DFT results

With r²SCAN+rVV10, we obtain for the (114) surface plane of LiRhGe4 [I4/mcm] a surface energy of 0.9 J/m².

Calculations on the (001) surface plane of parkerite-type Rh3Bi2S2 with r²SCAN yield a surface energy of 0.2 J/m².

With r²SCAN, we obtain for the (112) surface plane of Ti2RhAl [I4/mmm] a surface energy of 1.8 J/m².

With HSE06, we obtain for Sr4As2S [I-42d] a computed band gap of 2.1 eV.

Calculations on Ca2RhIrO6 [P2_1/c] with r²SCAN yield a largest atomic moment of 0.68 μB, a magnetisation of 0.21 T, a size of the spin polarisation at Fermi level of 100 % and a lead of parallel spins over the best other order of 18 meV per magnetic atom.

With r²SCAN, we obtain for the (012) surface of CeCoAl4 [Pmma] a work function of 4.0 eV.

Calculations on CaNbO4 [P-1] with r²SCAN yield a volume of 14 Å³ per atom.

With r²SCAN, we obtain for C at an interstitial site in Pd13B2 [P-1] (remark: in a cell of 15 atoms) a binding energy of one added C atom of -0.93 eV and a volume that one added C atom takes up of 8.2 Å³.

Calculations on the (131) surface of TiAl2 [Cmmm] with r²SCAN yield an adsorption energy of whole H2O in r2SCAN of -0.71 eV.

With HSE06, we obtain for KPbIO6 [P312] a computed least direct gap of 3.16 eV.

With r²SCAN, we obtain for KAsClF3 [Pbca] a net moment of 0.0 μB per atom.

With r²SCAN, we obtain for the (001) surface plane of Ru2Ir [Cmcm] an adsorption energy of H by r2SCAN of -0.70 eV, an adsorption energy of S by r2SCAN of -2.59 eV and an adsorption energy of H less that of S by r2SCAN of 1.89 eV.

Measurements on CuAl (C2/m) find a density of 5.31 g/cm³ (η). With r²SCAN+rVV10, we obtain for eta2-CuAl a density of 5.53 g/cm³, an energy above competing phases of -15 meV/atom, a cohesive energy of 4.17 eV/atom and a states at Fermi level of 0.19 per eV per atom.

Calculations on wurtzite-stannite Cu2HgSiS4 with r²SCAN+rVV10 yield an energy of formation of -0.5 eV per atom.

With r²SCAN, we obtain for 1:2 ordered perovskite Ba3CaNb2O9 a density of 5.87 g/cm³, an energy above competing phases of -58 meV/atom and a cohesive energy of 6.34 eV/atom.

With r²SCAN+rVV10, we obtain for the (210) surface plane of ZnIn2GeN4 [Pc] a surface energy of 1.8 J/m².